optB88-vdW on rev-vdW-DF2 geometries gives an ordered monolayer of the amine C4H11N (R-NH2 → RNH2*, R = butyl) on bare Cu(100) (remark: this kind of calculation missed its lab check; at one density or more, not every molecule is bonded to the surface) a surface coverage that minimizes the energy per molecule (out of 3.94, 4.51 and 5.26) of 3.94 molecules/nm².